Calculations on a slab of Pca2_1 Hf0.5Zr0.5O2(001) in contact on both sides with the Si face of short-circuited CoSi2(001) electrodes (8 cation planes thick, ordered alloy, fluorite-type CoSi2 strained to fit the film, abrupt single-domain model, polarization counted from cubic fluorite, with 1/2 F added for each outermost cation at its top interface) with PBEsol with a finer k-mesh on r²SCAN+rVV10 geometries (remark: not checked against measurements; the electrode is strained by up to 5.1%; an electrode reconstructed) yield an energy difference between the two polarisation directions (upward minus downward) of 0.48 J m-2. With r²SCAN+rVV10, we obtain for a short-circuited RuO2(100)/Hf0.5Zr0.5O2(001)/RuO2(100) capacitor with a polar Pca2_1 film and O-terminated electrodes (8 cation planes thick, ordered alloy, rutile RuO2 strained to fit the film, abrupt single-domain model, polarization counted from cubic fluorite, with 1/2 O removed and 1/2 N added for each outermost cation at its top interface) (remark: not checked against measurements; an electrode reconstructed; an energy is sensitive to spin) an energy difference between the two polarisation directions (upward minus downward) of 0.36 J m-2. Calculations on a shorted FeCAP made of (001)-oriented Pca21 Hf0.5Zr0.5O2 and W(110) electrodes (8 cation planes thick, ordered alloy, bcc W strained to fit the film, abrupt single-domain model, polarization counted from cubic fluorite, with Hf in place of all the outermost cations at its top interface) with PBEsol with a finer k-mesh on r²SCAN+rVV10 geometries (remark: not checked against measurements) yield an energy difference between the two polarisation directions (upward minus downward) of 0.00 J m-2. With RPBE on r²SCAN+rVV10 geometries, we obtain for a shorted capacitor of wurtzite Al0.67Sc0.33N (0001) between Ti-ended TiN(111) electrodes (8 cation planes thick, ordered alloy with zigzag chains of the rarer cation, rock-salt TiN strained to fit the film, abrupt single-domain model, with Sc in place of all the outermost cations at its top interface) (remark: not checked against measurements; the electrode is strained by up to 5.6%) an energy difference between the two polarisation directions (upward minus downward) of 0.51 J m-2.